{"formula": "HfGa2-type Al2Ti", "case": "Mo_Al (next to 8 Al and 4 Ti), 1 out of 16", "xc": "HSEsol", "mean density of states in a window of roughly ±0.4 eV centred on EF [states/eV per atom]": 0.363}
{"formula": "rhombohedral ZnMg5(10-10) slab", "sg": "R32", "case": "slab thickness = 7.7 Å", "xc": "DFT (r2SCAN)", "mean NN distance [Å]": 2.845, "film thickness (nucleus to nucleus) [Å]": 6.665, "minimum nearest-neighbour distance [Å]": 2.721}
{"formula": "hexagonal Al3TiZr2(10-10) slab", "sg": "P6_3/mmc", "case": "slab thickness = 14.0 Å", "xc": "r2SCAN+SOC", "E_vac − EF [eV]": 3.87}
{"formula": "cubic ZnPdRhMg(110) slab", "sg": "F-43m", "case": "slab thickness = 8.6 Å", "xc": "hybrid DFT (HSE06)", "computed band gap [eV]": 0.00}
{"formula": "monoclinic Mn4PtPd2Co2", "sg": "C2/m", "xc": "MACE-MPA-0 (machine-learned potential)", "speed of sound (shear waves, polycrystal) [km s⁻¹]": 2.484, "elastic Debye temperature θD [K]": 343.7}
{"formula": "orthorhombic LaBaNO(100) slab", "sg": "Pca2_1", "case": "slab thickness = 3.7 Å", "xc": "hybrid DFT (HSE06)", "computed band gap [eV]": 1.25}
{"formula": "SnSi5C4Ge2", "sg": "Pm", "xc": "hybrid DFT (HSE06)", "mean density of states in a window of roughly ±0.4 eV centred on EF [states/eV per atom]": 0.132}
{"formula": "monoclinic Sn4TaS5Se5", "sg": "Cm", "xc": "r2SCAN+D3(BJ)", "cell length a [Å]": 13.78, "unit-cell edge length b [Å]": 3.679, "c lattice constant [Å]": 14.44, "crystallographic density Dx [g/cm³]": 5.500, "mean NN distance [Å]": 2.573, "angle β between the conventional lattice vectors a and c [°]": 93.28}
{"formula": "monoclinic Zn4Ba3Ge2", "sg": "C2/m", "xc": "PET-MAD-S 1.6 (machine-learned potential)", "formation enthalpy [eV atom⁻¹]": -0.46}
{"formula": "rhombohedral TlY3", "sg": "R-3m", "case": "biaxially strained by +0.75% in the (111) plane", "xc": "DFT (PBEsol)", "mean density of states in a window of roughly ±0.4 eV centred on EF [states/eV per atom]": 1.227}
{"formula": "orthorhombic Ni2Ti4P3(010) slab", "sg": "Amm2", "case": "slab thickness = 5.4 Å", "xc": "r2SCAN+rVV10", "mean density of states in a window of roughly ±0.2 eV centred on EF [states/eV per atom]": 1.173}
{"formula": "cubic ordered Mg0.75Cd0.25S", "sg": "P-43m", "case": "Cl_S, 1 out of 16", "xc": "hybrid DFT (HSE06)", "computed widest gap in the density of states around EF [eV]": 3.431, "computed ε(lowest unoccupied) − ε(highest occupied) [eV]": 0.000}
{"formula": "rhombohedral V2S3(10-11) slab", "sg": "R-3c", "case": "slab thickness = 9.3 Å", "xc": "TM", "computed band gap [eV]": 0.00}
{"formula": "Sn4AsTe7", "sg": "P-3m1", "xc": "rVV10", "mean density of states in a window of roughly ±0.4 eV centred on EF [states/eV per atom]": 0.500}
{"formula": "tetragonal V5B2C", "sg": "I4/mcm", "case": "neutral B_i, 32-atom supercell, elemental reference states", "xc": "DFT (LDA)", "remark": "doubtful: it includes the strain energy of another functional's geometry", "ΔEf [eV]": 0.02}
{"formula": "La2Sc", "sg": "R32", "case": "(10-10) surface, 3.6 Å film", "xc": "DFT (r2SCAN)", "mean density of states in a window of roughly ±0.2 eV centred on EF [states/eV per atom]": 2.228}